DFT results

Task: estimate the rev-vdW-DF2 result for the elementary step IrF6* + AlI2* → IrF5* + AlFI2* on Al/Ir-terminated IrAl(110) (remark: this method puts whole depositions too far uphill; the surface itself rearranges).
Answer: reaction energy relative to isolated adsorbed species, without coadsorbate interactions -3.46 eV

Task: estimate the r2SCAN-D4//ωB97X-D3(BJ) result for gaseous SeH (name: selenium monohydride) (remark: not checked against measurements).
Answer: vertical ionisation energy (VIE) 9.83 eV, adiabatic ionisation energy 9.82 eV, vertical electron affinity 2.11 eV and vertical detachment energy of the anion 2.11 eV

Task: estimate the r2SCAN+rVV10 result for 1-methoxy-2-methyl-2-propanol adsorbed on hydroxylated α-Al2O3(0001), with 15.3 bridging OH per nm² (0.73 intact molecules per nm²) (remark: not checked against measurements).
Answer: adsorption energy (negative if bound) -1.04 eV

Task: estimate the harmonic transition-state theory on RPBE//rev-vdW-DF2 result for the reaction CNH* → CN* + H* on Ru/Si-terminated CsCl-type RuSi(110).
Answer: log₁₀ of the forward rate constant kf (s⁻¹) at 200 °C -0.9, log₁₀ of the forward rate constant kf (s⁻¹) at 300 °C 1.4, log₁₀ of the forward rate constant kf (s⁻¹) at 400 °C 3.0 and log10(k_rev/s⁻¹) at 300 °C, per site at unit coverages 6.3

Task: estimate the PBE0-D3(BJ)//ωB97X-D3(BJ) result for the gas-phase dissociative ionization e⁻ + AlH(iPr) → AlH + iPr⁺ + 2 e⁻ (remark: not checked against measurements).
Answer: 0 K thermochemical limit for the reaction 8.95 eV

Task: estimate the r2SCAN meta-GGA result for AlN (P63mc) (wurtzite structure, in shear on (10-10) along [-12-10], other stresses relaxed).
Answer: d_min(Al–N) at peak stress (neighbor pairs of the unstrained lattice) 1.86 Å and maximum Al–N bond length at peak stress (bonds as defined in the unstrained crystal) 1.93 Å

Task: estimate the PBE0-D3(BJ)//ωB97X-D3(BJ) result for the gas-phase electron-impact dissociative ionization e + CoCl2(OH) → CoCl(OH)⁺ + Cl + 2e (remark: not checked against measurements).
Answer: 0 K thermochemical limit for the reaction 11.94 eV

Q: What does DFT (PBEsol) give for anatase TiO2 with 1 Mg for Ti and 1 O vacancy in 16 formula units (lowest arrangement found, stress-free, space group Pm, the ideal anatase cell's axes a ≤ b) (remark: not checked against measurements; includes local shifts around the defects)?
A: The average a-axis polar displacement of titanium atoms is 0.000 Å, the average Ti polar off-centering along b is 0.002 Å and the mean polar off-centring of titanium along the c axis is 0.002 Å.

Task: estimate the CCSD(T)//ωB97X-D3(BJ) result for dissociative electron ionisation of isolated SnCl2(CO) (products: SnCl2, CO⁺, 2 e⁻) (remark: not checked against measurements).
Answer: 0 K thermochemical limit for the reaction 14.16 eV

Task: estimate the r2SCAN meta-GGA result for a Zn atom (bonded to 4 O at 1.92 to 2.14 Å) in amorphous In-Ga-Zn oxide (In:Ga:Zn = 1:1:4) (defect-free, quenched sample 3) (remark: such values missed their lab check; a learned potential made the glass).
Answer: ⁶⁷Zn NMR quadrupolar coupling parameter C_Q -22.7 MHz and electric-field-gradient (EFG) asymmetry η 0.86

Q: What does r2SCAN+rVV10 give for single Mg atom on S-deficient freestanding monolayer 1T-ZrS2, with a closest pair of S atoms removed from the top and bottom surfaces (initial adsorption site, periodic layer of 46 atoms per supercell) (remark: the spin state depends on the k-mesh)?
A: The E_HOMO vs. vacuum level on the side with the atom is -4.84 eV and the E_LUMO − E_vac (atom side) is -4.70 eV.

Task: estimate the HSE06 hybrid DFT result for a N_{O} center in bixbyite In2O3 (Ia-3) (charge +3, spin 1, about C1 symmetry, nucleus: O with 4 In at 2.15 to 2.25 Å, 2.86 Å from the atom with the most spin).
Answer: oxygen-17 hyperfine interaction tensor eigenvalue closest to zero -0.63 MHz, ¹⁷O principal hyperfine coupling constant (middle by magnitude) -1.96 MHz, oxygen-17 hyperfine interaction tensor eigenvalue farthest from zero -7.90 MHz and core-polarization contribution to the ¹⁷O isotropic hyperfine coupling constant 2.22 MHz